- β-Si3N4(0001) substrate with reactive-site densities of 6.0 NH2/nm² and 6.0 NH/nm², reaction N-SiH2Cl* + NH3 + NH3 → N-SiH2(NH2)* + NH3·HCl (co-reactant's ligand exchange; following N-H* + SiH2Cl2 → N-SiH2Cl* + HCl; the grafted Si is bonded to one NH of the surface), 1.50 nm² slab cell: transition-state theory on ωB97M-V//r2SCAN+rVV10 with a CCSD(T) cluster correction (remark: r2SCAN+rVV10 missed its lab check on barriers; the products lie above the transition state; this method's largest rise lies between other states) log10 k (s⁻¹) for barrier crossing from the adsorbed state, 100 °C 7.1, log10 k (s⁻¹) for barrier crossing from the adsorbed state, 200 °C 8.2, log10 k (s⁻¹) for barrier crossing from the adsorbed state, 300 °C 8.9, log10 k (s⁻¹) for barrier crossing from the adsorbed state, 400 °C 9.3